| Compound | Space group | System | Theory | Result |
|---|---|---|---|---|
| Cu4NbRu2Ta | Pmm2, #25 | uniaxial strain ε = -1% along [001] | PET-OMAD-S (machine-learned potential) | strain-induced change in total energy 0.527 meV atom⁻¹; σ_uniaxial (tensile > 0) -1.199 GPa |
| CsO3Ru | R-3m, #166 | - | DFT-r2SCAN | calculated electronic band gap 0.00 eV |
| CrCsS7Sb2 | C2, #5 | - | DFT-PBEsol | calculated electronic band gap 0.47 eV |
| InNi4Sn3 | Cm, #8 | - | SevenNet-0 (machine-learned potential) | cell volume per atom 17.5 Å3/atom |